DFT results

Q: What does RPBE//rev-vdW-DF2 give for RhCl(PF3)2* on CH3-precovered Rh(211), 7.9 CH3 nm⁻² (slab cell with a surface area of 1.78 nm²) (remark: the same calculation in rev-vdW-DF2 missed its lab check on clean surfaces; the layer rearranges into a higher form than its reference, and a lower one may exist; a pose with a barely broken bond is lower; an adsorbed state may be short-lived; the search may have missed a lower arrangement of the layer)?
A: The binding energy to the surface (negative if bound) is 2.61 eV.

Task: estimate the HSE06-D3//r²SCAN+rVV10 result for acetic acid adsorbed on Si(111), with one OH on each top Si atom (0.87 intact molecules per nm²) (remark: not checked against measurements; an idealized termination).
Answer: ΔE_ads (negative means binding) -0.76 eV

Task: estimate the RPBE-D3//r²SCAN+rVV10 result for CH4 on the (101) surface of α-cristobalite SiO2 carrying 4.9 Si–H groups per nm² (0.61 intact molecules per nm²) (remark: not checked against measurements).
Answer: ΔE_ads (negative means binding) -0.15 eV

Q: What does optB88-vdW//rev-vdW-DF2 give for Ir(acac)(CO)2 on Ir(100) (acac: acetylacetonate) (remark: the same calculation in rev-vdW-DF2 missed its lab check)?
A: The binding energy to the surface (negative if bound) is -3.37 eV and the formation energy referenced to solid Ir and gas-phase CH4, H2O and H2 is 5.94 eV.

Task: estimate the rev-vdW-DF2 result for RuF5* on CH3-precovered Ru(0001), 5.9 CH3 nm⁻² (slab cell with a surface area of 1.02 nm²) (remark: this method missed its lab check on clean surfaces).
Answer: binding energy to the surface (negative if bound) -4.33 eV and adsorption energy penalty vs. the clean surface (positive = weaker binding) 0.10 eV

Task: estimate the rev-vdW-DF2 result for AlCl adsorbed on Al/Rh-terminated RhAl(110) precovered with 8.9 O per nm² (1.01 nm² cell) (remark: this method missed its lab check on clean surfaces; the surface itself rearranges; the layer rearranges into a higher form than its reference, and a lower one may exist; may include a further rebuilding of the surface).
Answer: binding energy to the surface (negative if bound) -4.51 eV and adsorption energy penalty vs. the clean surface (positive = weaker binding) -1.48 eV

Q: What does r²SCAN+rVV10 give for HBr adsorbed on a bare amorphous HfO2 slab (0.84 intact molecules per nm²) (remark: not checked against measurements; one small patch, and a learned potential made the glass; at best metastable, as a reacted form is lower in r2SCAN+rVV10)?
A: The ΔE_ads (negative means binding) is -0.61 eV.

Task: estimate the rev-vdW-DF2//r²SCAN+rVV10 result for NH2 adsorbed on Ge(111), with one H on each top Ge atom (coverage 0.80 per nm², intact) (remark: not checked against measurements; at best metastable, as a reacted form is lower in r2SCAN+rVV10; a bond of the surface opens).
Answer: ΔE_ads (negative means binding) -1.01 eV

Q: What does rev-vdW-DF2 give for CH3/CO-covered δ-Ni2Si(100) (b < a < c, Ni-terminated, 5.7 CO/nm²) (slab cell with a surface area of 1.05 nm²) (remark: this method missed its lab check on clean surfaces)?
A: The binding energy to the surface (negative if bound) is -2.10 eV and the adsorption energy penalty vs. the clean surface (positive = weaker binding) is 0.08 eV.

Q: What does r²SCAN+rVV10 give for SiF4 adsorbed on bare β-Si3N4(0001) (coverage 0.67 per nm², intact) (remark: not checked against measurements; partly dissociated, with a bond stretched by over 18%; the surface is metastable, as it has a lower form; at best metastable, as a reacted form is lower in r2SCAN+rVV10)?
A: The ΔE_ads (negative means binding) is -0.96 eV.

Task: estimate the optB88-vdW//rev-vdW-DF2 result for adsorbed atomic Cl on Si-terminated NbSi2(10-12) precovered with 3.9 × 10¹⁴ N atoms/cm² (slab cell with a surface area of 1.53 nm²) (remark: the same calculation in rev-vdW-DF2 missed its lab check on clean surfaces; the surface itself rearranges; the layer rearranges into a lower form than its reference; the search may have missed a lower arrangement of the layer).
Answer: binding energy to the surface (negative if bound) -3.72 eV and adsorption energy penalty vs. the clean surface (positive = weaker binding) -0.04 eV

Task: estimate the vdW-DF2 result for hafnium tetrakis(dimethylamide) on bare TaC(100) (0.78 intact molecules per nm²) (remark: the same calculation in r2SCAN+rVV10 missed its lab check).
Answer: ΔE_ads (negative means binding) -2.09 eV

Q: What does optB88-vdW//rev-vdW-DF2 give for I-precovered (6.8 nm⁻²), Al-terminated θ-CuAl2(001) with adsorbed H2 (slab cell with a surface area of 1.46 nm²) (remark: the same calculation in rev-vdW-DF2 missed its lab check on clean surfaces)?
A: The binding energy to the surface (negative if bound) is -0.07 eV and the adsorption energy penalty vs. the clean surface (positive = weaker binding) is -0.01 eV.

Q: What does HSE06-D3//r²SCAN+rVV10 give for CHF3/GaN(0001) with NH2 and NH3 on the top-layer Ga atoms in a 3:1 ratio (0.95 intact molecules per nm²) (remark: not checked against measurements; the slab has an unscreened polarization field)?
A: The ΔE_ads (negative means binding) is -0.21 eV.

Q: What does ωB97M-V//r²SCAN+rVV10 give for ZnEt2 adsorbed on fluorinated bixbyite Y2O3(111), with 9.3 F per nm² (0.52 intact molecules per nm²) (remark: not checked against measurements; one of several forms of this termination)?
A: The ΔE_ads (negative means binding) is -1.00 eV.

Task: estimate the optB88-vdW//rev-vdW-DF2 result for Si3H8 adsorbed at 4.0 N(CH3)2 nm⁻² precoverage on the Si-terminated tetragonal WSi2(112) surface (slab cell with a surface area of 1.24 nm²) (remark: the same calculation in rev-vdW-DF2 missed its lab check on clean surfaces).
Answer: binding energy to the surface (negative if bound) -0.60 eV and adsorption energy penalty vs. the clean surface (positive = weaker binding) 0.04 eV

Q: What does rev-vdW-DF2 give for CH3 on Al-terminated RuAl(100) with 5.6 Cl atoms per nm² preadsorbed (slab cell with a surface area of 1.07 nm²) (remark: this method missed its lab check on clean surfaces; the search may have missed a lower arrangement of the layer)?
A: The binding energy to the surface (negative if bound) is -2.13 eV and the adsorption energy penalty vs. the clean surface (positive = weaker binding) is 0.23 eV.

Q: What does RPBE//rev-vdW-DF2 give for Si2H6 adsorbed on silicon-terminated PtSi(011) (lattice axes b < a < c) with a precoverage of 5.1 F per nm² (slab cell with a surface area of 1.58 nm²) (remark: the same calculation in rev-vdW-DF2 missed its lab check on clean surfaces; it may split as it lands)?
A: The binding energy to the surface (negative if bound) is 0.45 eV and the adsorption energy penalty vs. the clean surface (positive = weaker binding) is 0.23 eV.

Task: estimate the optB88-vdW//rev-vdW-DF2 result for Al(CH3)2Cl adsorbed on Al/Sc-terminated Al3Sc(111) precovered with 2.5 (MeCp) per nm² (slab cell with a surface area of 2.03 nm²) (remark: the same calculation in rev-vdW-DF2 missed its lab check on clean surfaces; the surface itself rearranges; the layer rearranges into a higher form than its reference, and a lower one may exist; may include a further rebuilding of the surface).
Answer: binding energy to the surface (negative if bound) -1.00 eV

Task: estimate the rev-vdW-DF2 result for SiH3CH3 on Si-terminated Mo3Si(110) with 7.4 Br atoms per nm² preadsorbed (slab cell with a surface area of 1.35 nm²) (remark: this method missed its lab check on clean surfaces).
Answer: binding energy to the surface (negative if bound) -0.23 eV

Q: What does ωB97M-V//r²SCAN+rVV10 give for O2/α-Al2O3(1-102) (clean surface) (0.82 intact molecules per nm²) (remark: not checked against measurements)?
A: The ΔE_ads (negative means binding) is -0.28 eV.

Q: What does RPBE//rev-vdW-DF2 give for AlH3(N(CH3)3) adsorbed on Al-terminated Al3Ta(110) precovered with 8.6 CH3O per nm² (slab cell with a surface area of 1.4 nm²) (remark: the same calculation in rev-vdW-DF2 missed its lab check on clean surfaces; an adsorbed state may be short-lived; it may split as it lands; the layer has a lower arrangement that the search missed)?
A: The binding energy to the surface (negative if bound) is 0.17 eV.

Q: What does vdW-DF2 give for CoCp2 adsorbed on bare θ-TaN(0001), ending in Ta (1.12 intact molecules per nm²) (remark: the same calculation in r2SCAN+rVV10 missed its lab check; partly dissociated, with a bond stretched by over 18%; the surface is metastable, as it has a lower form)?
A: The ΔE_ads (negative means binding) is -3.79 eV.

Q: What does r²SCAN+rVV10//rev-vdW-DF2 give for Si3H8 adsorbed on Si-terminated IrSi(011) (axes b < a < c) precovered with 4.4 PF3 per nm² (slab cell with a surface area of 1.57 nm²) (remark: the same calculation in rev-vdW-DF2 missed its lab check on clean surfaces)?
A: The binding energy to the surface (negative if bound) is -0.42 eV.

Q: What does rev-vdW-DF2 give for an adsorbed Cl atom on the Si-terminated NiSi2(111) surface precovered with 5.2 CH3/nm² (slab cell with a surface area of 1.15 nm²) (remark: this method missed its lab check on clean surfaces)?
A: The binding energy to the surface (negative if bound) is -3.58 eV and the adsorption energy penalty vs. the clean surface (positive = weaker binding) is -0.01 eV.

Q: What does r²SCAN+rVV10 give for RuCp2 adsorbed on GaAs(100)-(2×2), ending in As-S pairs (0.78 intact molecules per nm²) (remark: not checked against measurements)?
A: The ΔE_ads (negative means binding) is -0.66 eV.

Q: What does rev-vdW-DF2//r²SCAN+rVV10 give for NO adsorbate on a clean MgO(100) substrate (0.71 intact molecules per nm²) (remark: not checked against measurements)?
A: The ΔE_ads (negative means binding) is -0.32 eV.

Task: estimate the RPBE-D3//r²SCAN+rVV10 result for CF2 adsorbate on a clean InAs(110) substrate (0.64 intact molecules per nm²) (remark: the same calculation in r2SCAN+rVV10 missed its lab check; a bond of the surface opens).
Answer: ΔE_ads (negative means binding) -0.83 eV

Q: What does r²SCAN+rVV10//rev-vdW-DF2 give for Al(C2H5)2(acac) adsorbed on Al/Cu-terminated η2-CuAl(001) (axes b < c < a) (acac: acetylacetonate) (remark: the same calculation in rev-vdW-DF2 missed its lab check)?
A: The binding energy to the surface (negative if bound) is -2.44 eV and the formation energy referenced to solid Al and gas-phase CH4, H2O and H2 is 4.70 eV.

Q: What does rev-vdW-DF2 give for CH3OH* on C6H6-precovered Mo(110), 1.7 C6H6 nm⁻² (slab cell with a surface area of 1.75 nm²) (remark: this method missed its lab check on clean surfaces)?
A: The binding energy to the surface (negative if bound) is -0.75 eV.

Q: What does ωB97M-V//r²SCAN+rVV10 give for B2H6 on anatase TiO2(101) after fluorination to 5.2 terminal and 5.2 bridging F per nm² (0.86 intact molecules per nm²) (remark: not checked against measurements)?
A: The ΔE_ads (negative means binding) is -0.24 eV.

Task: estimate the r²SCAN+rVV10//rev-vdW-DF2 result for AlCl3 adsorbed on Al/Co-terminated CoAl(110) precovered with 3.3 CH2CHCH2 per nm² (0.91 nm² cell) (remark: the same calculation in rev-vdW-DF2 missed its lab check on clean surfaces; the slab's lower magnetic state isn't used).
Answer: binding energy to the surface (negative if bound) -2.69 eV